* TaTiC (space group P3m1): PET-OMat-S (machine-learned potential) (remark: without LO-TO splitting) top zone-centre optical mode 616 cm⁻¹
* Hf2ZrNbO8 (space group Pmm2): MACE-MPA-0 (machine-learned potential) (remark: without LO-TO splitting) top zone-centre optical mode 683 cm⁻¹